Calculations on the recoil ejection of GeF from the surface of clean Ge(100)-p(2×2) buckled-dimer surface after addition of 1.6 F atoms per nm² (T = 0 K, supercell area 1.28 nm², one trajectory following a 5.713 eV outward normal recoil of the whole GeF species, with its Ge atom 1.68 Å deeper than the topmost atom and 3 Ge–Ge bonds to the surface) with r²SCAN molecular dynamics yield a surface-normal KE of GeF at 15.78 fs of 4.95 eV, a surface-normal KE of GeF at 33.19 fs of 3.38 eV, a surface-normal KE of GeF at 52.72 fs of 2.44 eV, a surface-normal KE of GeF at 75.6 fs of 1.87 eV, a surface-normal KE of GeF at 105.02 fs of 1.35 eV and a surface-normal KE of GeF at 134.44 fs of 0.93 eV.